{"compound": "AlB3N4", "space_group": "P-43m", "system": "-1.5% [110] uniaxial strain, lateral dimensions fixed", "method": "DFT (r2SCAN)", "average nearest-neighbor distance [Å]": 1.623, "smallest first-neighbour distance of aluminum [Å]": 1.764, "distance from Al to its farthest first-shell neighbor [Å]": 1.769}
{"compound": "NaCuC2", "space_group": "P4/mmm", "system": "under biaxial strain of +2% in the (110) plane, other dimensions fixed", "method": "DFT (r2SCAN)", "average nearest-neighbor distance [Å]": 1.773, "smallest first-neighbour distance of carbon [Å]": 1.252, "distance from C to its farthest first-shell neighbor [Å]": 1.252}
{"compound": "VB2", "space_group": "R-3m", "system": "+1.6% [0001] uniaxial strain, lateral dimensions fixed", "method": "DFT (r2SCAN)", "average nearest-neighbor distance [Å]": 1.879, "smallest first-neighbour distance of boron [Å]": 1.694, "distance from B to its farthest first-shell neighbor [Å]": 1.790}
{"compound": "CsAgCdO2", "space_group": "C2/m", "system": "on the lattice of CsNaCdO2", "method": "hybrid DFT (HSE06)", "average nearest-neighbor distance [Å]": 2.392, "⟨dNN⟩ (Ag site, 4-fold coordination) [Å]": 2.398}
{"compound": "CoO", "space_group": "P4_2/mmc", "system": "fixed CrO cell", "method": "DFT (PBEsol)", "average nearest-neighbor distance [Å]": 1.953, "⟨dNN⟩ (Co site, 4-fold coordination) [Å]": 1.953}
{"compound": "AgCuZn2", "space_group": "P6_3/mmc", "system": "fixed MgCuZn2 cell", "method": "DFT (r2SCAN)", "average nearest-neighbor distance [Å]": 2.571, "⟨dNN⟩ (Ag site, 8-fold coordination) [Å]": 2.749}
{"compound": "RbCuTe", "space_group": "P63/mmc", "system": "on the lattice of KCuTe", "method": "DFT (r2SCAN)", "average nearest-neighbor distance [Å]": 2.907, "⟨dNN⟩ (Rb site, 12-fold coordination) [Å]": 3.592}
{"compound": "Y2Sc", "space_group": "Cmcm", "system": "fixed La2Sc cell", "method": "DFT (r2SCAN)", "average nearest-neighbor distance [Å]": 3.506, "⟨dNN⟩ (Y site, 12-fold coordination) [Å]": 3.624}
{"compound": "In3GaTe2Se2", "space_group": "R3m", "system": "+1.5% shear strain between [1-100] and [11-20]", "method": "r2SCAN+D3(BJ)", "average nearest-neighbor distance [Å]": 2.692, "smallest first-neighbour distance of selenium [Å]": 2.562, "distance from Se to its farthest first-shell neighbor [Å]": 2.666}
{"compound": "TaPO5", "space_group": "P4/nmm", "system": "fixed TaSbO5 cell", "method": "DFT (r2SCAN)", "average nearest-neighbor distance [Å]": 1.646, "⟨dNN⟩ (P site, 4-fold coordination) [Å]": 1.568}
{"compound": "Au2ZnSiTe4", "space_group": "I-4", "system": "fixed Ag2ZnSiTe4 cell", "method": "DFT (r2SCAN)", "average nearest-neighbor distance [Å]": 2.634, "⟨dNN⟩ (Au site, 4-fold coordination) [Å]": 2.760}
{"compound": "Mg2SiO4", "space_group": "Cmc2_1", "system": "under biaxial strain of +2.4% in the (001) plane, other dimensions fixed", "method": "DFT (r2SCAN)", "average nearest-neighbor distance [Å]": 1.864, "smallest first-neighbour distance of magnesium [Å]": 2.023, "distance from Mg to its farthest first-shell neighbor [Å]": 2.131}